{"formula": "hydroxylated monoclinic ZrO2(-111), with 4.5 bridging OH per nm²", "case": "N atom (bonded to 2 C and Si, and to Zr of the surface) of intact adsorbed SiH2(NEt2)2, coverage 0.75 per nm²", "xc": "r2SCAN+rVV10", "remark": "a bond of the surface opens", "shortest bond length N-C [Å]": 1.48, "longest bond length N-C [Å]": 1.49, "bond length N-Si [Å]": 1.80, "bond length N-Zr (to the surface) [Å]": 2.58, "height above the adsorbate-free surface's top heavy atom [Å]": 1.0}